wurtzite HgSe [P63mc], (10-12) surface
functional: r²SCAN+rVV10
E_surf: 0.35 J/m²

ZrNb3Mn4Si4 [Pm], (112) surface
functional: r²SCAN
E_surf: 2.22 J/m²

CeY2Fe9 (01-12) surface [#166]
functional: r²SCAN
E_surf: 1.64 J/m²

NaInSnO4 (210) surface [#91]
functional: r²SCAN
E_surf: 1.24 J/m²

Fe3Ni17Ge4 (10-10) surface [#189]
functional: r²SCAN
E_surf: 2.00 J/m²

KCuTe (11-20) surface [#194]
functional: r²SCAN
E_surf: 0.38 J/m²

CoZn2Sn [P42/mnm], (100) surface, no spin
functional: r²SCAN+rVV10
E_surf: 1.40 J/m²

MgPt (100) surface [#198]
functional: r²SCAN
E_surf: 1.22 J/m²

BiPo2O5F [P3m1], (0001) surface
functional: r²SCAN
remark: perhaps lowered by a distortion
E_surf: 0.33 J/m²

Nb2V3Ge (01-15) surface [#166]
functional: PBEsol
E_surf: 2.55 J/m²

LuRu2Si2 [I4/mmm], (105) surface
functional: r²SCAN
E_surf: 1.86 J/m²

YTh4CoPd14 (110) surface [#12]
functional: r²SCAN
E_surf: 1.56 J/m²

MnFe2N3 (051) surface [#44]
functional: r²SCAN
E_surf: 1.49 J/m²

YRhSb [P-62m], (10-11) surface
functional: r²SCAN
E_surf: 1.13 J/m²

K2Mn7Fe4O20(OH)2 (101) surface [#12]
functional: r²SCAN+U
remark: may be polar
E_surf: 1.03 J/m²

InCr2W2O3F9 (01-18) surface [#155]
functional: r²SCAN
E_surf: 0.95 J/m²